Simulation summary

formula & case & functional & remark & hole barrier from the Fermi level to the oxide's VBM [eV] \\
\hline
symmetric Pt(111)/a-ZrO$_{2}$/Pt(111) capacitor structure & int. 2 & r2SCAN & one small model of the interface; the same calculation in HSE06 failed its lab check on electron barriers & 1.40 \\